Simulation summary

With ωB97M-V/SMD//B3LYP-D4, we obtain for the aqueous cleavage of the Si-O bond of Si(OH)3-OPO(OH)2 (a cluster model of phosphosilicate glass) by two HF (3 further explicit waters, etchant at 1 mol/L, its parts already together, associative path) (remark: this method missed its lab check) a reactant complex (RC) electronic energy relative to infinitely separated reactants of -67.8 kJ mol⁻¹, an electronic energy ΔE of transition state 1 (hydrogen transfer and Si–F bond formation) referenced to the free reactants of -44.0 kJ mol⁻¹, an Eel(adduct intermediate) − Eel(separated reactants) of -95.7 kJ mol⁻¹, an electronic energy of the silicon–oxygen bond cleavage transition state (TS2) referenced to the infinitely separated reactants of -73.7 kJ mol⁻¹ and a ΔE_elec of the product complex vs. separated reactants of -96.8 kJ mol⁻¹.
With ωB97M-V/SMD//B3LYP-D4, we obtain for the aqueous cleavage of the Si-C bond of Si(OSiH3)(OH)2-CH3 (a cluster model of a low-k organosilicate) by OH⁻ with N(CH3)4⁺ (3 further explicit waters, etchant at 1 mol/L, its parts already together, associative path) (remark: this method missed its lab check) a reactant complex (RC) electronic energy relative to infinitely separated reactants of -84.7 kJ mol⁻¹, an electronic energy of the Si–O bond-forming first transition state with respect to the separated reactants of -28.8 kJ mol⁻¹, an Eel(adduct intermediate) − Eel(separated reactants) of -55.4 kJ mol⁻¹, an electronic energy of TS2 (Si-C bond cleavage and H transfer) relative to the separated reactants of 53.3 kJ mol⁻¹ and a ΔE_elec of the product complex vs. separated reactants of -169.6 kJ mol⁻¹.
Calculations on the aqueous oxidation of the Ge-Ge bond of GeH-Ge at a corner of a ten-atom cage cut from germanium and capped with H, as on a (111) face (a cluster model of germanium) by H2O2 (3 further explicit waters, etchant at 1 mol/L, one-step oxidation) with ωB97M-V/SMD//B3LYP-D4 (remark: this method missed its lab check) yield a reactant complex (RC) electronic energy relative to infinitely separated reactants of -32.0 kJ mol⁻¹ and a ΔE_elec of the product complex vs. separated reactants of -372.7 kJ mol⁻¹.
With ωB97M-V/SMD//B3LYP-D4, we obtain for Si–Si bond scission in SiH3-SiH3 (Si cluster model) by aqueous OH⁻ (no further explicit waters, etchant at 1 mol/L, associative path) (remark: this method missed its lab check; with so few waters the separated reactants lie too high, so the etchant seems too reactive) a reactant complex (RC) electronic energy relative to infinitely separated reactants of -7.0 kJ mol⁻¹, a ΔE_elec of the first intermediate (adduct) vs. separated reactants of -50.7 kJ mol⁻¹, an INT2 electronic energy relative to infinitely separated reactants (bond broken, new substituent on the central atom) of -60.7 kJ mol⁻¹, a ΔEel of the H-transfer transition state TS3 vs. separated reactants of -42.0 kJ mol⁻¹ and a ΔE_elec of the product complex vs. separated reactants of -127.7 kJ mol⁻¹.
With ωB97M-V/SMD//B3LYP-D4, we obtain for Si–Ge oxidation by H2O2(aq) in SiGe modeled as the SiH2(GeH3)-GeH3 cluster (no further explicit waters, etchant at 1 mol/L, one-step oxidation) (remark: this method missed its lab check) a reactant complex (RC) electronic energy relative to infinitely separated reactants of -14.3 kJ mol⁻¹, an electronic energy of the transition state relative to the separated reactants (Si-O forms, Ge-O forms, Si-Ge breaks and O-O breaks) of 117.9 kJ/mol and a ΔE_elec of the product complex vs. separated reactants of -448.1 kJ mol⁻¹.
With ωB97M-V/SMD//B3LYP-D4, we obtain for aqueous Sn–N bond scission via acid hydrolysis with H3O⁺ in a Sn(OH)3-NHSn(OH)3 cluster representing the oxidized surface of tin nitride (3 further explicit waters, etchant at 1 mol/L, hydrolysis) (remark: this method missed its lab check; includes the metal's uptake of water; the metal may hold too few waters; forms with a further bridge, which can be much lower, were left out) a reactant complex (RC) electronic energy relative to infinitely separated reactants of -200.8 kJ mol⁻¹ and a ΔE_elec of the product complex vs. separated reactants of -220.6 kJ mol⁻¹.
With ωB97M-V/SMD//B3LYP-D4, we obtain for Ta–O bond cleavage in TaO(OH)2-OTaO(OH)2 (a cluster model of Ta2O5) by F⁻ in aqueous solution (4 further explicit waters, etchant at 1 mol/L, a path on which the metal first binds the new group) (remark: this method missed its lab check; includes the metal's uptake of water; the metal may hold too few waters; forms with a further bridge, which can be much lower, were left out) a reactant complex (RC) electronic energy relative to infinitely separated reactants of -171.4 kJ mol⁻¹, an electronic energy of the Ta–F bond-forming first transition state with respect to the separated reactants of -152.3 kJ mol⁻¹, a relative electronic energy of IM1 with the bond uncleaved and a new non-water group on the metal center (separated reactants as zero) of -210.2 kJ mol⁻¹, a relative electronic energy of TS2 (2 H transfers, separated reactants as zero) of -144.9 kJ mol⁻¹, an IM2 electronic energy vs. isolated reactants (non-water ligand added to metal, target bond unbroken) of -195.5 kJ mol⁻¹ and an electronic energy of the third transition state (Ta–O bond breaking) with respect to the separated reactants of -148.7 kJ mol⁻¹.
Calculations on oxidation by aqueous ClO⁻ of the Si–H bond in silicon modeled as a Si(SiH3)2F–H cluster (3 further explicit waters, etchant at 1 mol/L, multistep oxidation) with ωB97M-V/SMD//B3LYP-D4 (remark: this method missed its lab check) yield a reactant complex (RC) electronic energy relative to infinitely separated reactants of -38.7 kJ mol⁻¹, an Eel(adduct intermediate) − Eel(separated reactants) of -74.0 kJ mol⁻¹, an electronic energy of the second transition state relative to the separated reactants (H-O forms, Si-H breaks and O-Cl breaks) of -11.0 kJ/mol and a ΔE_elec of the product complex vs. separated reactants of -481.1 kJ mol⁻¹.
With ωB97M-V/SMD//B3LYP-D4, we obtain for the aqueous oxidation of the Si-H bond of SiH2(OH)-H by HO2⁻ (3 further explicit waters, etchant at 1 mol/L, multistep oxidation) (remark: this method missed its lab check) a reactant complex (RC) electronic energy relative to infinitely separated reactants of -61.6 kJ mol⁻¹, an electronic energy of the Si–O bond-forming first transition state with respect to the separated reactants of -33.2 kJ mol⁻¹, an Eel(adduct intermediate) − Eel(separated reactants) of -60.9 kJ mol⁻¹, a TS2 electronic energy relative to the reactant asymptote, concerted H-O formation, Si-H and O-O cleavage with H transfer of 3.9 kJ mol⁻¹ and a ΔE_elec of the product complex vs. separated reactants of -508.8 kJ mol⁻¹.
With ωB97M-V/SMD//B3LYP-D4, we obtain for the cleavage of the Si-N bond in Si(NHSiH3)(NH2)2-NH2 (Si3N4 cluster model) by aqueous F⁻ in the presence of NH4⁺ (3 further explicit waters, etchant at 1 mol/L, its parts already together, associative path) (remark: this method missed its lab check) a reactant complex (RC) electronic energy relative to infinitely separated reactants of -37.1 kJ mol⁻¹, an electronic energy of the Si–F bond-forming first transition state with respect to the separated reactants of -20.9 kJ mol⁻¹, an Eel(adduct intermediate) − Eel(separated reactants) of -87.7 kJ mol⁻¹, an electronic energy of the silicon–nitrogen bond cleavage transition state (TS2) referenced to the infinitely separated reactants of -49.0 kJ mol⁻¹ and a ΔE_elec of the product complex vs. separated reactants of -124.0 kJ mol⁻¹.
Calculations on neutral hydrolysis in water of the Zr–O bond in the Zr silicate cluster model Zr(OSiH3)2(OH)–OSiH3 (3 further explicit waters, in pure water, hydrolysis) with ωB97M-V/SMD//B3LYP-D4 (remark: this method missed its lab check; includes the metal's uptake of water; the metal may hold too few waters; forms with a further bridge, which can be much lower, were left out) yield a reactant complex (RC) electronic energy relative to infinitely separated reactants of -97.6 kJ mol⁻¹, a ΔE_elec(TS, Zr–O cleavage) vs. separated reactants of -46.0 kJ mol⁻¹ and a ΔE_elec of the product complex vs. separated reactants of -66.1 kJ mol⁻¹.
Calculations on acid-mediated (H3O⁺) hydrolytic rupture of the Ge–O bond in the oxidized-SiGe model compound Ge(OH)3-OSiH3 in water (no further explicit waters, etchant at 1 mol/L, associative path) with ωB97M-V/SMD//B3LYP-D4 (remark: this method missed its lab check; with so few waters the separated reactants lie too high, so the etchant seems too reactive) yield a reactant complex (RC) electronic energy relative to infinitely separated reactants of -40.3 kJ mol⁻¹, an electronic energy ΔE of transition state 1 (hydrogen transfer and Ge–O bond formation) referenced to the free reactants of 2.1 kJ mol⁻¹, an Eel(adduct intermediate) − Eel(separated reactants) of -32.8 kJ mol⁻¹ and a ΔE_elec of the product complex vs. separated reactants of -16.7 kJ mol⁻¹.